{"formula": "TiSn3S2Se6", "sg": "P3m1, trigonal", "case": "Sc_Ti, 1 in 4", "xc": "r2SCAN+rVV10", "remark": "doubtful", "substitution energy [eV]": -0.89}
{"formula": "Mg2VO4", "sg": "Fd-3m, cubic", "case": "Nb_Mg, 1 in 8", "xc": "DFT (PBEsol)", "N(E) within ~0.4 eV of E_F [states/eV per atom]": 0.356, "spin polarization around the Fermi energy [%]": 95.94, "total spin magnetic moment of the cell [μ_B]": 7, "maximum local spin moment [μ_B]": 1.240}
{"formula": "K2UO4 (potassium uranate)", "sg": "I4/mmm, tetragonal", "case": "vanadium on the uranium site, 1 in 5", "xc": "HSE06 hybrid DFT", "theoretical largest E_g near the Fermi energy [eV]": 2.930, "theoretical energy separation between the highest filled and lowest empty states [eV]": 0.521, "total spin magnetic moment of the cell [μ_B]": 1, "maximum local spin moment [μ_B]": 0.288}
{"formula": "vacancy-ordered double perovskite rubidium hafnium chloride", "case": "H_i[0], 36-atom cell", "xc": "DFT (PBEsol)", "max. displacement of host atoms [Å]": 0.254}
{"formula": "1T-vanadium diselenide", "sg": "P-3m1, trigonal", "xc": "v2-sregTM", "N(E) within ~0.4 eV of E_F [states/eV per atom]": 0.677, "spin polarization around the Fermi energy [%]": 56.38, "maximum local spin moment [μ_B]": 1.094}
{"formula": "Ti3Cu4Si2", "sg": "P-62m", "case": "neutral Ti vacancy, 27-atom cell, from the pure elements", "xc": "SevenNet-0 (machine-learned potential)", "defect formation energy [eV]": 2.40}
{"formula": "Y6AuAg5(001)", "sg": "P2/m, monoclinic", "case": "7.6 Å film", "xc": "r2SCAN meta-GGA", "work function Φ [eV]": 3.31}
{"formula": "RuPt(110)", "sg": "P4/mmm, tetragonal", "case": "7.6 Å film", "xc": "vdW-DF3-opt1", "N(E) within ~0.2 eV of E_F [states/eV per atom]": 1.566}